Calculated properties

Crystal	System	Method	Remark	Result
a-SiO₂ (4.1 OH/nm²)	MoCl5 adsorbed on a full inhibitor layer of 1,2,4-triazole (bound by triazole + OH* → C2H2N3* + H2O; 3.4 per nm²), lateral cell area: 1.45 nm²	transition-state theory on r2SCAN+rVV10	not checked against measurements; one patch of a glass that a learned potential made; the slab has a lower form; with estimated vibrations	Arrhenius activation energy Ea,des for desorption of the intact molecule, T = 400 °C 1.44 eV; log10 of the attempt frequency for molecular desorption in s⁻¹ at 400 °C 18.6; log10(k_des/s⁻¹) for molecular desorption at 250 °C 4.7; log10(k_des/s⁻¹) for molecular desorption at 400 °C 7.8; log10(k_des/s⁻¹) for molecular desorption at 550 °C 9.8
amorphous Si₃N₄, surface groups: 4.3 NH₂/nm² + 4.3 NH/nm²	H2O adsorbed on a full inhibitor layer of trichloro(propyl)silane (bound by Si(nPr)Cl3 + H* → SiC3H7Cl2* + HCl; 2.6 per nm²), lateral cell area: 1.16 nm²	transition-state theory on optB88-vdW//r2SCAN+rVV10	r2SCAN+rVV10 missed its lab check on layers' densities and losses; one patch of a glass that a learned potential made; the slab has a lower form	Arrhenius activation energy Ea,des for desorption of the intact molecule, T = 250 °C 0.25 eV; log10(k_des/s⁻¹) for molecular desorption at 150 °C 12.0; log10(k_des/s⁻¹) for molecular desorption at 250 °C 12.6; log10(k_des/s⁻¹) for molecular desorption at 350 °C 13.0
bare W(110)	HfCl4 adsorbed on a full inhibitor layer of butyl(dimethylamino)dimethylsilane (bound by SiMe2(nBu)(NMe2) → SiC8H20N* + ½ H2; 2.0 per nm²), less one molecule per cell,, 1.48 nm² cell	transition-state theory on optB88-vdW//r2SCAN+rVV10	not checked against measurements; it binds more strongly between the inhibitors; with estimated vibrations	Arrhenius activation energy Ea,des for desorption of the intact molecule, T = 250 °C 0.60 eV; log10(k_des/s⁻¹) for molecular desorption at 150 °C 9.3; log10(k_des/s⁻¹) for molecular desorption at 250 °C 10.7; log10(k_des/s⁻¹) for molecular desorption at 350 °C 11.6
clean Ru(0001) surface	bis(cyclopentadienyl)ruthenium adsorbed on a full inhibitor layer of 3-hexyne (bound by hexyne → C6H9* + ½ H2; 3.2 per nm²), less one molecule per cell,, lateral cell area: 1.57 nm²	transition-state theory on rev-vdW-DF2//r2SCAN+rVV10	not checked against measurements; with estimated vibrations	Arrhenius activation energy Ea,des for desorption of the intact molecule, T = 250 °C 0.34 eV; log10(k_des/s⁻¹) for molecular desorption at 150 °C 12.2; log10(k_des/s⁻¹) for molecular desorption at 250 °C 13.0